Simulation summary

[r²SCAN+rVV10] Cl-terminated Ge(110), neutral N atom on Ge's site, surface cell area 1.36 nm² (remark: includes a rearrangement of the surface; includes the strain of a crowded layer; the dopant has lost some of that site's bonds): average N–host bond length in the topmost atomic layer = 1.90 Å